PET-OMat-S (machine-learned potential) predicts that a tin substitutional on indium (Sn_In) (site 3 of 3) in In₅Ga₂P₇ in Cm, #8 (1 in 10) has a ΔE_sub of 0.66 eV.
PBEsol gives an aluminum substitutional on germanium (Al_Ge) (site 2 of 2) in HfZrGe₂O₈ in I-4, #82 (1 in 4) a ΔE_sub of -1.12 eV.
revPBE gives a carbon substitutional on nitrogen (C_N) in wurtzite AlN (1 in 18) (remark: doubtful: it includes the strain energy of another functional's geometry) a ΔE_sub of 4.41 eV.
PBEsol predicts that a substitutional aluminum atom (Al_C) in C in Ia-3, #206 (1 in 32) has a ΔE_sub of 5.18 eV.
PBE gives Ga substituting for Si (site 7 of 8) in Si4GeC in Pm (1 in 24) (remark: doubtful: it includes the strain energy of another functional's geometry) a ΔE_sub of -0.44 eV.
PBEsol predicts that a phosphorus substitutional on germanium (P_Ge) in antifluorite Mg₂Ge in Fm-3m, #225 (1 in 8) has a ΔE_sub of -0.42 eV.
revPBE predicts that a chlorine substitutional on sulfur (Cl_S) in wurtzite ZnS (1 in 18) has a ΔE_sub of 1.68 eV.
PBE predicts that an aluminum substitutional on iron (Al_Fe) in FeCoSi₄ in R-3m, #166 (1 in 4) (remark: doubtful) has a ΔE_sub of 1.49 eV.
r2SCAN+D3(BJ)-ATM gives a gallium substitutional on aluminum (Ga_Al) (next to 9 Al and 2 Ru) in RuCuAl₁₂ in Amm2, #38 (1 in 48) (remark: doubtful: it includes the strain energy of another functional's geometry) a ΔE_sub of 0.27 eV.
PBEsol gives Se substituting for P (next to 3 Ga and 1 In) in InGa2P2As in P3m1 (1 in 8) (remark: doubtful) a ΔE_sub of 0.23 eV.
SevenNet-0 (machine-learned potential) predicts that a nitrogen substitutional on oxygen (N_O) (2-fold site) in BiSi₂NbO₈ in I-4m2, #119 (1 in 24) has a ΔE_sub of 3.57 eV.
MACE-MPA-0 (machine-learned potential) predicts that a copper substitutional on zinc (Cu_Zn) in Mg₃ZnO₄ in C2/m, #12 (1 in 4) has a ΔE_sub of 2.05 eV.